DFT results

crystal	symmetry	method	remark	result
La2Au3Ga4Al	P-4m2	r²SCAN	-	bare Drude plasma energy 4.72 eV; minimum unscreened ħω_p over polarizations 3.53 eV; lowest plasmon excitation energy 13.19 eV; plasmonic figure of merit −ε′/ε″ at 633 nm 0.06; total solar absorptance of an opaque surface 41 %; visible light transmittance of a 10 nm film 26 %
HfSnCl6	P-31c	r2SCAN+rVV10	-	calculated band-gap energy 3.45 eV
BaCa2LaAu4	R-3m	r²SCAN	-	elastic tensor component C11 79.8 GPa; elastic tensor component C12 35.8 GPa; elastic tensor component C13 36.8 GPa; elastic tensor component C33 36.6 GPa; elastic tensor component C44 23.8 GPa; elastic tensor component C14 -2.7 GPa
La3Fe2Si2N3	I4/mmm	r²SCAN	-	distance between the nearest silicon and nitrogen atoms 1.77 Å; distance between the nearest iron and silicon atoms 2.35 Å; distance between the nearest lanthanum and nitrogen atoms 2.50 Å
Hf2CuP	P2_1/m	r²SCAN	metallic, and in good metals electrons carry most of the heat	Pugh's ratio B/G 1.63; longitudinal acoustic velocity 5.14 km s⁻¹; vt 2.99 km s⁻¹; average elastic wave velocity vm 3.31 km s⁻¹; θ_Debye 388 K; κ_min 0.96 W m⁻¹ K⁻¹
RuI2Br	Amm2	r2SCAN+rVV10	-	formation energy from the elements -0.22 eV/atom
Co3PtN	Pm-3m	r2SCAN+SOC	-	spin magnetisation 1.20 T
SrIr3Si2	P6/mmm	r²SCAN	metallic, and in good metals electrons carry most of the heat	Pugh's ratio B/G 1.81; longitudinal acoustic velocity 5.27 km s⁻¹; vt 2.97 km s⁻¹; average elastic wave velocity vm 3.31 km s⁻¹; θ_Debye 385 K; κ_min 0.95 W m⁻¹ K⁻¹
BaZrPt	P4/nmm	r²SCAN	-	absolute value of the nuclear quadrupole coupling constant of zirconium 31.1 MHz; maximum zirconium nuclear quadrupole resonance (NQR) frequency 9.34 MHz
Y3As2S	Immm	r²SCAN	-	electronic DOS at the Fermi energy 0.25 per eV per atom
KTaCl2F4	P4_2/mcm	r²SCAN	-	basal-plane hole effective mass 6.0 m_e
CoRh3Ir4	C2/m	r²SCAN	-	resistivity–mean free path product along the worst axis 8.83 ×10⁻¹⁶ Ω m²
Mg2PtGe2	C2/m	r²SCAN	-	bare Drude plasma energy 4.71 eV; minimum unscreened ħω_p over polarizations 3.32 eV; lowest plasmon excitation energy 16.10 eV; total solar absorptance of an opaque surface 44 %; visible light transmittance of a 10 nm film 24 %; spectral extent of optical hyperbolicity 0.00 eV
Mg4Pd2Pt	R-3m	r²SCAN	-	mean atoms-in-molecules (AIM) basin volume for Mg 6.5 Å³; mean atoms-in-molecules (AIM) basin volume for Pd 34.3 Å³; mean atoms-in-molecules (AIM) basin volume for Pt 28.6 Å³
LaRh3Sn2	P6/mmm	r²SCAN	-	Im ε_inter at ħω = 0.5 eV 44; Im ε_inter at ħω = 0.75 eV 39; Im ε_inter at ħω = 1 eV 31; Im ε_inter at ħω = 1.25 eV 23; Im ε_inter at ħω = 1.5 eV 20; Im ε_inter at ħω = 2 eV 14
Zr2Ti3Sn4	P2_1/c	r²SCAN	-	elastic tensor component C46 -3.2 GPa
NbFe4Sn	F-43m	r²SCAN	-	real permittivity ε′ at 633 nm 3.3; imaginary relative permittivity (2nk) at 633 nm 29
LaMgPt4Al2	R-3m	r²SCAN	-	La 5d PDOS per atom integrated over occupied states 2.0; DOS-weighted average of E − EF over occupied La 5d states -2.33 eV; La 4f PDOS per atom integrated over occupied states 0.2; DOS-weighted average of E − EF over occupied La 4f states -1.89 eV; Pt 5d PDOS per atom integrated over occupied states 9.1; DOS-weighted average of E − EF over occupied Pt 5d states -3.62 eV
CaAu4Sn12	Im-3	r²SCAN	-	mean atomic volume 26.2 A^3/atom
Cu3AsS3	C2/c	r²SCAN	-	distance between the nearest copper and sulfur atoms 2.23 Å; distance between the nearest arsenic and sulfur atoms 2.29 Å
TiCuGe2	P4/nmm	r²SCAN	metallic, and in good metals electrons carry most of the heat	Pugh's ratio B/G 1.66; longitudinal acoustic velocity 5.64 km s⁻¹; vt 3.26 km s⁻¹; average elastic wave velocity vm 3.62 km s⁻¹; θ_Debye 438 K; κ_min 1.1 W m⁻¹ K⁻¹
La4BiAsSe2	P2/m	r2SCAN+rVV10	-	resistivity–mean free path product along the worst axis 27.2 ×10⁻¹⁶ Ω m²
ordered Na0.5Li0.5CdCl3	R3	r2SCAN+SOC	-	SOC-induced valence-band spin splitting 11 meV; spin-orbit-induced spin splitting in the conduction band 0.00 meV
CoIF2	C2/m	r2SCAN+U+rVV10	-	magnetization M 0.00 μ_B/atom